First-principles data

hexagonal Pr2CBr (space group P63/mmc)
functional: DFT (r2SCAN)
σ_abs/V for a small spherical nanoparticle in water at λ = 400–700 nm: 12 μm²/μm³
σ_abs/V for a small spherical nanoparticle in water at λ = 700–1350 nm: 12 μm²/μm³

orthorhombic Al6Zn (space group Cmcm)
functional: DFT (r2SCAN)
σ_abs/V for a small spherical nanoparticle in water at λ = 400–700 nm: 2.5 μm²/μm³
σ_abs/V for a small spherical nanoparticle in water at λ = 700–1350 nm: 0.73 μm²/μm³

tetragonal Zn2Mg4ScY (space group P-4m2)
functional: DFT (r2SCAN)
σ_abs/V for a small spherical nanoparticle in water at λ = 400–700 nm: 15 μm²/μm³
σ_abs/V for a small spherical nanoparticle in water at λ = 700–1350 nm: 5.4 μm²/μm³

orthorhombic Zn2CuZr (space group Cmcm)
functional: DFT (r2SCAN)
σ_abs/V for a small spherical nanoparticle in water at λ = 400–700 nm: 15 μm²/μm³
σ_abs/V for a small spherical nanoparticle in water at λ = 700–1350 nm: 4.9 μm²/μm³

trigonal ZnPd2Y3 (space group P-3m1)
functional: DFT (r2SCAN)
σ_abs/V for a small spherical nanoparticle in water at λ = 400–700 nm: 30 μm²/μm³
σ_abs/V for a small spherical nanoparticle in water at λ = 700–1350 nm: 8.1 μm²/μm³

L12 Fe3Al (space group Pm-3m)
functional: DFT (r2SCAN)
σ_abs/V for a small spherical nanoparticle in water at λ = 400–700 nm: 15 μm²/μm³
σ_abs/V for a small spherical nanoparticle in water at λ = 700–1350 nm: 3.2 μm²/μm³

monoclinic Ag3Mg9Ca (space group C2/m)
functional: DFT (r2SCAN)
σ_abs/V for a small spherical nanoparticle in water at λ = 400–700 nm: 16 μm²/μm³
σ_abs/V for a small spherical nanoparticle in water at λ = 700–1350 nm: 2.3 μm²/μm³

Ca4Pd (space group I41/amd)
functional: DFT (r2SCAN)
σ_abs/V for a small spherical nanoparticle in water at λ = 400–700 nm: 67 μm²/μm³
σ_abs/V for a small spherical nanoparticle in water at λ = 700–1350 nm: 5.2 μm²/μm³

orthorhombic SnRu2Y2 (space group Immm)
functional: DFT (r2SCAN)
σ_abs/V for a small spherical nanoparticle in water at λ = 400–700 nm: 15 μm²/μm³
σ_abs/V for a small spherical nanoparticle in water at λ = 700–1350 nm: 4.9 μm²/μm³

cubic GaMg3 (space group Pm-3m)
functional: DFT (r2SCAN)
σ_abs/V for a small spherical nanoparticle in water at λ = 400–700 nm: 7.9 μm²/μm³
σ_abs/V for a small spherical nanoparticle in water at λ = 700–1350 nm: 2.3 μm²/μm³

tetragonal Ga2ZnNi3 (space group P4/mmm)
functional: DFT (r2SCAN)
σ_abs/V for a small spherical nanoparticle in water at λ = 400–700 nm: 25 μm²/μm³
σ_abs/V for a small spherical nanoparticle in water at λ = 700–1350 nm: 7.6 μm²/μm³

hexagonal Al2Pd3Y (space group P6/mmm)
functional: DFT (r2SCAN)
σ_abs/V for a small spherical nanoparticle in water at λ = 400–700 nm: 27 μm²/μm³
σ_abs/V for a small spherical nanoparticle in water at λ = 700–1350 nm: 5.5 μm²/μm³

tetragonal Au2RhLa (space group I4/mmm)
functional: DFT (r2SCAN)
σ_abs/V for a small spherical nanoparticle in water at λ = 400–700 nm: 12 μm²/μm³
σ_abs/V for a small spherical nanoparticle in water at λ = 700–1350 nm: 3.9 μm²/μm³

monoclinic SnPd4Y3 (space group Pm)
functional: DFT (r2SCAN)
σ_abs/V for a small spherical nanoparticle in water at λ = 400–700 nm: 20 μm²/μm³
σ_abs/V for a small spherical nanoparticle in water at λ = 700–1350 nm: 6.1 μm²/μm³

tetragonal SnMgTh (space group I4/mmm)
functional: DFT (r2SCAN)
σ_abs/V for a small spherical nanoparticle in water at λ = 400–700 nm: 13 μm²/μm³
σ_abs/V for a small spherical nanoparticle in water at λ = 700–1350 nm: 4.9 μm²/μm³

monoclinic PdNbSi (space group P21/m)
functional: DFT (r2SCAN)
σ_abs/V for a small spherical nanoparticle in water at λ = 400–700 nm: 12 μm²/μm³
σ_abs/V for a small spherical nanoparticle in water at λ = 700–1350 nm: 4.7 μm²/μm³

rhombohedral Au2Pt15La2 (space group R-3m)
functional: DFT (r2SCAN)
σ_abs/V for a small spherical nanoparticle in water at λ = 400–700 nm: 14 μm²/μm³
σ_abs/V for a small spherical nanoparticle in water at λ = 700–1350 nm: 4.2 μm²/μm³

rhombohedral SnHf2C (space group R3m)
functional: DFT (r2SCAN)
σ_abs/V for a small spherical nanoparticle in water at λ = 400–700 nm: 13 μm²/μm³
σ_abs/V for a small spherical nanoparticle in water at λ = 700–1350 nm: 6.8 μm²/μm³

orthorhombic Ir2MnHf3 (space group Cmmm)
functional: DFT (r2SCAN)
σ_abs/V for a small spherical nanoparticle in water at λ = 400–700 nm: 11 μm²/μm³
σ_abs/V for a small spherical nanoparticle in water at λ = 700–1350 nm: 5.1 μm²/μm³

orthorhombic SnPd2Ba (space group Pmmn)
functional: DFT (r2SCAN)
σ_abs/V for a small spherical nanoparticle in water at λ = 400–700 nm: 31 μm²/μm³
σ_abs/V for a small spherical nanoparticle in water at λ = 700–1350 nm: 4.9 μm²/μm³

hexagonal Ga3NiTa2 (space group P63/mmc)
functional: DFT (r2SCAN)
σ_abs/V for a small spherical nanoparticle in water at λ = 400–700 nm: 12 μm²/μm³
σ_abs/V for a small spherical nanoparticle in water at λ = 700–1350 nm: 5.1 μm²/μm³

tetragonal Sn8GaLa2 (space group P4/mmm)
functional: DFT (r2SCAN)
σ_abs/V for a small spherical nanoparticle in water at λ = 400–700 nm: 12 μm²/μm³
σ_abs/V for a small spherical nanoparticle in water at λ = 700–1350 nm: 2.7 μm²/μm³

tetragonal SnRh15Ti4 (space group P4/mmm)
functional: DFT (r2SCAN)
σ_abs/V for a small spherical nanoparticle in water at λ = 400–700 nm: 7.4 μm²/μm³
σ_abs/V for a small spherical nanoparticle in water at λ = 700–1350 nm: 2.9 μm²/μm³

NbNiRh (space group Amm2)
functional: DFT (r2SCAN)
σ_abs/V for a small spherical nanoparticle in water at λ = 400–700 nm: 8.1 μm²/μm³
σ_abs/V for a small spherical nanoparticle in water at λ = 700–1350 nm: 3.7 μm²/μm³

hexagonal Zn2Au3Pd3 (space group P-62m)
functional: DFT (r2SCAN)
σ_abs/V for a small spherical nanoparticle in water at λ = 400–700 nm: 21 μm²/μm³
σ_abs/V for a small spherical nanoparticle in water at λ = 700–1350 nm: 5.7 μm²/μm³

hexagonal Ga3Pd2La3 (space group P-62m)
functional: DFT (r2SCAN)
σ_abs/V for a small spherical nanoparticle in water at λ = 400–700 nm: 21 μm²/μm³
σ_abs/V for a small spherical nanoparticle in water at λ = 700–1350 nm: 4.3 μm²/μm³

monoclinic In2IrLa8 (space group C2/m)
functional: DFT (r2SCAN)
σ_abs/V for a small spherical nanoparticle in water at λ = 400–700 nm: 16 μm²/μm³
σ_abs/V for a small spherical nanoparticle in water at λ = 700–1350 nm: 4.3 μm²/μm³

tetragonal Zn4Ni5Mg (space group P4/mmm)
functional: DFT (r2SCAN)
σ_abs/V for a small spherical nanoparticle in water at λ = 400–700 nm: 26 μm²/μm³
σ_abs/V for a small spherical nanoparticle in water at λ = 700–1350 nm: 5.1 μm²/μm³

orthorhombic Sn4Pd2Rh2La3 (space group Immm)
functional: DFT (r2SCAN)
σ_abs/V for a small spherical nanoparticle in water at λ = 400–700 nm: 18 μm²/μm³
σ_abs/V for a small spherical nanoparticle in water at λ = 700–1350 nm: 7.0 μm²/μm³

orthorhombic Ru3TaSc2 (space group Cmmm)
functional: DFT (r2SCAN)
σ_abs/V for a small spherical nanoparticle in water at λ = 400–700 nm: 9.8 μm²/μm³
σ_abs/V for a small spherical nanoparticle in water at λ = 700–1350 nm: 5.6 μm²/μm³

tetragonal SnZn2Ag5 (space group I4/mmm)
functional: DFT (r2SCAN)
σ_abs/V for a small spherical nanoparticle in water at λ = 400–700 nm: 16 μm²/μm³
σ_abs/V for a small spherical nanoparticle in water at λ = 700–1350 nm: 2.0 μm²/μm³

monoclinic La6As2P3S (space group C2/m)
functional: r²SCAN+rVV10
σ_abs/V for a small spherical nanoparticle in water at λ = 400–700 nm: 10 μm²/μm³
σ_abs/V for a small spherical nanoparticle in water at λ = 700–1350 nm: 3.1 μm²/μm³